| Formula | Space group | System | Functional | Remark | Result | observed |
|---|---|---|---|---|---|---|
| lithium nitrate (LiNO₃) | #155 | - | DFT (LDA) | - | formation energy -1.3 eV per atom | LiNO3 (R-3c): formation enthalpy = -481.58 kJ/mol (298 K) |
| Be₂SSe₄Zn₃ | #160 | - | DFT-r2SCAN | - | lowest optical phonon at the zone centre (negative if imaginary) 44.11 cm⁻¹; mean electronic relative permittivity 5.850; long-wavelength refractive index (mean over directions) 2.419; birefringence (extraordinary less ordinary index) 0.015 | - |
| KNaS | #62 | - | rev-vdW-DF2 | doubtful: it includes the strain energy of another functional's geometry | formation energy -1.0 eV per atom | - |
| Ga₂IrSc | #63 | - | DFT-r2SCAN | - | density of states within about 0.2 eV of the Fermi level 0.545 states/eV per atom | - |
| Al₃Co₄Ge | #123 | (001)-plane biaxial strain: -3% | HISS | doubtful: the cells may be in different spin or electronic states, so their differences needn't come from the stated change | lowest optical phonon at the zone centre (negative if imaginary) -415.1 cm⁻¹ | - |
| SrAlZn2Si2 | P-3m1 | - | DFT-HSE06 | - | volume 19 Å³ per atom | - |
| As₃Ge₂Mg₂P | #5 | - | DFT-r2SCAN | - | longitudinal speed of sound in a polycrystal 5.183 km/s; transverse speed of sound in a polycrystal 2.826 km/s; elastic Debye temperature 325.6 K | - |
| AgAuGa₄In₂La₂ | #5 | (001)-plane biaxial strain: +0.8% | PET-OMat-S (machine-learned potential) | - | lowest optical phonon at the zone centre (negative if imaginary) 36.91 cm⁻¹ | - |
| BGaP₂ | #160 | - | DFT-r2SCAN | - | volume 16 Å³ per atom | - |
| Ba₂InO₆Ru | #225 | (111)-plane biaxial strain: +1% | DFT-PBEsol | not the ground state; without LO-TO splitting | highest zone-center phonon 746 cm⁻¹ | - |
| Ti2RhN | R-3m | - | BEEF-vdW | - | formation energy -1.1 eV per atom | - |
| FK₂O₂Rh | #164 | - | PET-OMat-S (machine-learned potential) | without LO-TO splitting | highest zone-center phonon 487 cm⁻¹ | - |
| O₈TaTi₂Y | #119 | - | DD-r²SCANH | - | computed smallest direct gap 5.014 eV | - |
| Cu2GeSSe2 | Cmc21 | - | DFT-HSE06 | - | computed smallest direct gap 1.118 eV | - |
| BaPd₂Sb | #166 | - | BEEF-vdW | - | volume 27 Å³ per atom | - |
| LaPdHgGa2 | F222 | - | DFT-PBEsol | - | volume 20 Å³ per atom | - |
| Na2Pb2S3 | C2/m | - | DFT-PBEsol | - | formation energy -0.7 eV per atom | - |
| Ag₄S₇Te | #1 | (001)-plane biaxial strain: +1.2% | DFT-PBEsol | doubtful | mean electronic relative permittivity 9.827; long-wavelength refractive index (mean over directions) 3.135 | - |
| HfHgS₂ | #156 | - | WC | - | computed smallest direct gap 0.482 eV | - |
| Al₃MnRh₂ | #123 | +3% (110) biaxial strain, out-of-plane dimension fixed | DFT-r2SCAN | - | lowest optical phonon at the zone centre (negative if imaginary) 99.55 cm⁻¹ | - |
| Au₄Pd₃ | #139 | - | EAM (force field) | - | volume 16 Å³ per atom | - |
| CoRhV₆ | #200 | - | DFT-r2SCAN | - | phonon-limited resistivity at 300 K 25 μΩ cm | - |
| layered hexagonal MgMoN₂ | - | - | DFT-PBEsol | - | lowest optical phonon at the zone centre (negative if imaginary) 122.5 cm⁻¹; mean lattice thermal conductivity at 300 K 54.43 W/(m K); lattice thermal conductivity across the c axis at 300 K 67.24 W/(m K); lattice thermal conductivity along the c axis at 300 K 28.81 W/(m K); mean lattice thermal conductivity at 300 K with a single isotope of each element 66.62 W/(m K) | - |
| Cd3ZnS3Se | R3m | - | DFT (LDA) | - | elastic Debye temperature 238.0 K | - |
| CuLuO₂ | #166 | - | DFT (LDA) | - | electron effective mass 0.66 electron masses | - |
| Au2InAlS2Se2 | C2 | -3% biaxial strain in the (010) plane, other dimensions held | DFT-HSE06 | - | computed smallest direct gap 2.841 eV | - |
| AlB2-type vanadium diboride | #191 | - | DFT-HSE06 | without LO-TO splitting | highest zone-center phonon 940 cm⁻¹ | - |
| AsIn₆P₃Sb₂ | #156 | - | SG4 | - | volume 29 Å³ per atom | - |
| Be₂Cd₃HgTe₆ | #156 | - | SevenNet-0+D3(BJ) (machine-learned potential) | - | bulk modulus 47 GPa | - |
| GaOSc₂Zr | #123 | - | WC | - | volume 16 Å³ per atom | - |
| Fe₂IrZn | #123 | - | DFT-HSE06 | without LO-TO splitting | highest zone-center phonon 268 cm⁻¹ | - |
| CuPdTi₆ | #200 | - | PET-OMAD-S (machine-learned potential) | without LO-TO splitting | highest zone-center phonon 269 cm⁻¹ | - |